Compound & Space group & Case & Functional & Electronic density of states near the Fermi level (within about 0.2 eV) [states/eV per atom] & Spin polarization near E$_F$ [%] & Maximum atom-resolved spin moment [μB] \\
\hline
Co$_3$Ag$_2$Cu$_2$(11$\bar{2}$0) surface & R3m, rhombohedral & film 3.9 angstroms in thickness & r2SCAN meta-GGA & 0.441 & -46.70 & 2.114 \\